iridium monoboride (IrB), slab model of the (11-20) surface, approximately 14 Å thick, with Ni on the outermost Ir sites by HISS => work function 5.5 eV
Cs2PbGe2Te4 (C2/m, #12) by SevenNet-l3i5 (machine-learned potential) => volume 39 Å³ per atom
Ge3C5 (Cm, #8) by DFT-LDA => hole mass (harmonic mean over directions) 0.480 m_e
BiSb11Te12 (Pm, #6), closely spaced impurity pair by r2SCANh (remark: doubtful: it includes the strain energy of another functional's geometry) => interaction energy of the pair (negative for attraction) 0.004 eV
NbCo2Cu(110) surface (Fm-3m, #225), d_slab = 8.2 Å by vdW-DF2 (remark: doubtful: it includes the strain energy of another functional's geometry) => surface energy 1.8 J/m²
Co5InAl4(110) surface (P4/mmm, #123), d_slab = 8.0 Å by r2SCAN meta-GGA => surface energy 2.2 J/m²
Cu3Si2 (R-3m, #166), point defect Si_Cu[0] (next to 6 Cu and 6 Si), 35-site supercell by r2SCAN meta-GGA => mean outward shift of the defect site's first shell of neighbours 0.043 Å, largest shift of a host atom 0.075 Å
FeIr2Pt (I-4m2), (100) surface, 3.8 Å film by PBEsol+DMFT => computed band gap 0.0 eV
zirconium pentatelluride (ZrTe5) (Cmcm, #63), point defect Pd_Zr, 1-in-6 replacement by vdW-DF3-opt2 (remark: doubtful: it includes the strain energy of another functional's geometry) => substitution energy 3.6 eV
PtAg2 (P2/m, #10) by r2SCAN+SOC => density of states within about 0.4 eV of the Fermi level 0.396 states/eV per atom
Zr2TiCu (P4/mmm), (110) surface, 6.5 Å film by PET-MAD-S 1.6 (machine-learned potential) => surface energy 1.8 J/m²
Cd2Hg2STe3(010) surface (Cm, #8), d_slab = 4.5 Å by PET-OMAD-S (machine-learned potential) => surface energy 0.2 J/m²